Calculated properties

* CuAlS2 in P-4m2: r2SCAN max. EO coefficient r$_{ij}$ 0.79 pm/V, largest EO figure of merit n³r 11.0 pm/V, maximum electro-optic figure of merit n³r/ε (ε along the field) 1.43 pm/V
* In2GeTe4 in I-4: r²SCAN and r²SCAN+rVV10 max. EO coefficient r$_{ij}$ 27.8 pm/V, largest EO figure of merit n³r 991 pm/V, maximum electro-optic figure of merit n³r/ε (ε along the field) 44.3 pm/V